compound; symmetry; theory; theoretical band gap [eV]
matlockite-type YOCl; -; hybrid DFT (HSE06); 6.40
triclinic CaLa3Pd2Si2; P1; DFT (PBEsol); 0.00